Crystal  Space group  System  Method  Result
aluminum monoselenide  -  sheet, -1% in-plane biaxial strain  r²SCAN  strain energy 2.053 meV/atom; mean normal membrane stress (tension positive) -1.068 N/m
SnSi2O6  C2  -  GW (G₀W₀@PBE)  calculated electronic band gap 6.1 eV